DFT results

According to DFT (PBEsol), the band of the Hf-O stretch of OH bonded to Hf (one mode per cell) at the reacting site before the step O-H* + MoO2Cl2 → O-MoO2Cl* + HCl on hydroxylated (-111) face of monoclinic-phase HfO2 with singly coordinated OH at 2.3 nm⁻² and bridging OH at 2.3 nm⁻² (1.3 nm² cell) (remark: not checked against measurements; less sure, as it couples to atoms that were held) has an infrared intensity (per cell, field normal to the surface) of 22 km/mol.